DFT results

Sr2Ni2Sn2N in C2/m, (010) surface, 8.3 Å film; r2SCAN meta-GGA; density of states within about 0.2 eV of the Fermi energy 0.666 states/eV per atom
Mo4TaSe10 in P1, no. 1; MS1; calculated energy band gap 0.00 eV
Al2Fe3B2(100) slab in Cmmm, no. 65, 4.3 Å film; HSE12 (remark: doubtful: it includes the strain energy of another functional's geometry); γ_surf 2.05 J/m²
In5Sn2Bi5 in C2/m, Ge substituting for Bi (12-fold site), 1 in 15; HSE06 hybrid DFT; density of states within about 0.4 eV of the Fermi energy 0.456 states/eV per atom
ZnRb4P2 in R-3m, no. 166; DFT (PBEsol); direction-averaged hole mass mh (harmonic mean) 1.763 m₀; polycrystalline shear modulus in the Voigt-Reuss-Hill approximation 7.70 GPa; E_VRH 19.96 GPa; elastic constant C11 28.82 GPa; elastic constant C12 10.64 GPa; elastic constant C13 7.40 GPa
thortveitite (Sc2Si2O7) in C2/m, Ru substituting for Si, 1 in 8; HSE06 hybrid DFT; calculated widest band gap in the vicinity of the Fermi level 2.947 eV; calculated energy separation between the highest filled and lowest empty states 2.947 eV
Zn2Zr4O in P-1, no. 2; MS1; calculated energy band gap 0.00 eV
CuRuYLa, film, in (110) orientation,, about 7 Å thick, with Ag for the outermost Cu; HSE06 hybrid DFT; work function φ 3.29 eV
Si2GeSn in I212121, Ga substituting for Si (next to 2 Ge and 2 Si), 1 in 16; r2SCAN+rVV10; substitution energy E_sub 0.00 eV
AuPt2Fe(11-20) slab in R-3m, no. 166, 8.3 Å film; r2SCAN+rVV10; calculated energy band gap 0.00 eV
ordered AlP0.5As0.5(100) slab in Pca21, no. 29, 10.2 Å film; HSE06 hybrid DFT; E_vac − E_CBM 4.01 eV
ZnPt9Hf2 in P4/mmm, no. 123, scandium-on-hafnium substitution, 1 in 8; r2SCAN meta-GGA; substitution energy E_sub 0.16 eV